[r2SCAN with spin–orbit coupling] trigonal SrZn2As2 (space group P-3m1), conduction electrons (remark: The undoped crystal's own electrons and holes change the coefficient by 10 μV/K or more up to 10¹⁸ per cm³ at 900 K, and the second set's often at heavier doping and lower temperature too. Those values hang on the gap, and on giving electrons and holes the same relaxation time. r2SCAN usually makes a gap too narrow. HSE06 gives these bands a gap of 1.05 eV): maximum PF/τ at room temperature = 9.3 ×10¹⁰ W/(m K² s), maximum PF/τ at 600 K = 33 ×10¹⁰ W/(m K² s), maximum PF/τ at 900 K = 63 ×10¹⁰ W/(m K² s)
[HSE06 with spin–orbit coupling] monoclinic MgBeS2 (space group Cm), hole carriers: maximum PF/τ at room temperature = 9.6 ×10¹⁰ W/(m K² s), maximum PF/τ at 600 K = 26 ×10¹⁰ W/(m K² s), maximum PF/τ at 900 K = 49 ×10¹⁰ W/(m K² s)
[HSE06 with spin–orbit coupling] MgMoO4 (space group Cmcm), holes: maximum PF/τ at room temperature = 7.0 ×10¹⁰ W/(m K² s), maximum PF/τ at 600 K = 19 ×10¹⁰ W/(m K² s), maximum PF/τ at 900 K = 28 ×10¹⁰ W/(m K² s)
[r2SCAN with spin–orbit coupling] triclinic Ag2S2O7 (space group P-1), hole carriers (remark: The holes are so heavy that they may hop rather than move in bands, which the calculation assumes): maximum PF/τ at room temperature = 7.9 ×10¹⁰ W/(m K² s), maximum PF/τ at 600 K = 8.4 ×10¹⁰ W/(m K² s), maximum PF/τ at 900 K = 7.4 ×10¹⁰ W/(m K² s)
[r2SCAN with spin–orbit coupling] Cu2ZnSiTeSe3 (space group Cm), holes (remark: The undoped crystal's own electrons and holes change the coefficient by 10 μV/K or more up to 10¹⁸ per cm³ at 600 K and up to 10¹⁹ at 900 K, and the second set's often at heavier doping and lower temperature too. Those values, of which some even have their sign reversed, hang on the gap, and on giving electrons and holes the same relaxation time. r2SCAN usually makes a gap too narrow. HSE06 gives these bands a gap of 1.27 eV): maximum PF/τ at room temperature = 16 ×10¹⁰ W/(m K² s), maximum PF/τ at 600 K = 42 ×10¹⁰ W/(m K² s), maximum PF/τ at 900 K = 65 ×10¹⁰ W/(m K² s)
[r2SCAN with spin–orbit coupling] AgAlSeS (space group I212121), electrons: maximum PF/τ at room temperature = 1.9 ×10¹⁰ W/(m K² s), maximum PF/τ at 600 K = 5.1 ×10¹⁰ W/(m K² s), maximum PF/τ at 900 K = 9.1 ×10¹⁰ W/(m K² s)
[HSE06 with spin–orbit coupling] monoclinic Cd2UO5 (space group C2/c), hole carriers: maximum PF/τ at room temperature = 8.3 ×10¹⁰ W/(m K² s), maximum PF/τ at 600 K = 9.2 ×10¹⁰ W/(m K² s), maximum PF/τ at 900 K = 9.8 ×10¹⁰ W/(m K² s)
[HSE06 with spin–orbit coupling] orthorhombic K2AgP (space group Cmcm), conduction electrons: maximum PF/τ at room temperature = 5.1 ×10¹⁰ W/(m K² s), maximum PF/τ at 600 K = 15 ×10¹⁰ W/(m K² s), maximum PF/τ at 900 K = 29 ×10¹⁰ W/(m K² s)
[r2SCAN with spin–orbit coupling] monoclinic Cu2MgSiSeS3 (space group Cm), conduction electrons: maximum power factor divided by relaxation time at room temperature with a Seebeck coefficient magnitude of at least 100 μV/K = 2.0 ×10¹⁰ W/(m K² s)
[r2SCAN with spin–orbit coupling] triclinic Cs2Li2TiO4 (space group P-1), conduction electrons: maximum PF/τ at room temperature = 3.4 ×10¹⁰ W/(m K² s), maximum PF/τ at 600 K = 8.1 ×10¹⁰ W/(m K² s), maximum PF/τ at 900 K = 12 ×10¹⁰ W/(m K² s)
[HSE06 with spin–orbit coupling] monoclinic NaAsS2 (space group P21/c), conduction electrons: maximum PF/τ at room temperature = 6.2 ×10¹⁰ W/(m K² s), maximum PF/τ at 600 K = 19 ×10¹⁰ W/(m K² s), maximum PF/τ at 900 K = 34 ×10¹⁰ W/(m K² s)
[r2SCAN with spin–orbit coupling] monoclinic Mg(H2PO4)2·2H2O (space group P21/c), hole carriers (remark: The holes are so heavy that they may hop rather than move in bands, which the calculation assumes): maximum PF/τ at room temperature = 5.9 ×10¹⁰ W/(m K² s), maximum PF/τ at 600 K = 5.0 ×10¹⁰ W/(m K² s), maximum PF/τ at 900 K = 4.1 ×10¹⁰ W/(m K² s)